Calculated properties

compound & space group & case & theory & remark & result \\
\hline
Au$_2$Hf & I4/mmm & at 3 GPa & PBEsol & - & mean atomic volume 17.6 Å³ per atom \\
FePd2Se2 & Ibam & - & EV93 & - & magnetic moment per atom 0.14 μB/atom \\
GaZn$_3$Y$_3$La & R3m & R3m order with 25% unlike pairs & PBEsol & - & ΔE$_f$ -0.40 eV per atom \\
PdAuSn6 & R-3 & - & HSE06 & - & calculated energy gap 0.00 eV \\
NiPtIr6 & P4/nmm & - & r2SCAN & - & mean atomic volume 14.1 Å³ per atom \\
GeBr$_4$ & I-42m & at 6 GPa & LDA & - & hole conductivity effective mass (directional harmonic mean) 0.872 mₑ \\
Al$_2$Sc$_3$Y$_3$N$_8$ & R3m & -1.5% uniaxial strain along [1-100] & PET-OMAD-S (machine-learned potential) & - & energy difference ΔE with respect to the unstrained lattice 2.424 meV per atom; tension-positive uniaxial stress -4.525 GPa \\
CaSiS$_3$ & Pm-3m & - & r2SCAN+D3(BJ)-ATM & - & calculated energy gap 0.00 eV \\
KBe4As3 & P4/mmm & - & BEEF-vdW & - & ΔE$_f$ -0.22 eV per atom \\
ordered VRhAs$_{0.75}$P$_{0.25}$ & Pm & - & r2SCAN+rVV10 & - & magnetic moment per atom 0.37 μB/atom \\
Ti$_2$ScB$_6$ & P6/mmm & - & LDA & - & DOS within ~0.4 eV of E$_F$ 0.203 states/eV per atom \\
ZnMg$_5$STe$_5$ & P3m1 & - & HSE06 & - & calculated lowest direct bandgap 2.414 eV \\
Al$_3$NiNb$_2$ & R-3m & - & r2SCAN & - & elastic stiffness c33 332.0 GPa; elastic stiffness c44 117.5 GPa; VRH Poisson's ratio 0.215; polycrystalline P-wave velocity 7.356 km s⁻¹; speed of sound (shear waves, polycrystal) 4.434 km s⁻¹; Debye temperature (elastic) 594.2 K \\
FeSbO$_4$ & I4$_1$md & - & optB88-vdW & - & maximum local spin moment 3.830 μB \\
HgNi$_7$ & Fm-3m & - & PBEsol+SOC & doubtful & magnetic moment per atom 0.39 μB/atom \\
VAg$_3$Te$_4$ & P-43m & - & HSE06 & - & unit cell dimension a 6.496 angstrom; density ρ 5.360 g/cc; mean NN distance 2.638 angstrom \\